{"compound": "tetragonal Ta₄N₃", "space_group": "I4/mmm, #139", "system": "H interstitial defect, H at its preferred site, with 6 Ta in its coordination shell", "method": "r2SCAN", "lowest of the three local vibrational mode energies of H (host atoms fixed) [meV]": 54, "intermediate ħω of the three localized H modes in a rigid host lattice [meV]": 54, "vibrational quantum hν of H in a rigid host (stiffest of three modes) [meV]": 147}
{"compound": "Ti5Si3", "space_group": "P63/mcm", "system": "interstitial H, most stable site, H next to 6 Ti", "method": "r2SCAN", "lowest of the three local vibrational mode energies of H (host atoms fixed) [meV]": 86, "intermediate ħω of the three localized H modes in a rigid host lattice [meV]": 87, "vibrational quantum hν of H in a rigid host (stiffest of three modes) [meV]": 87}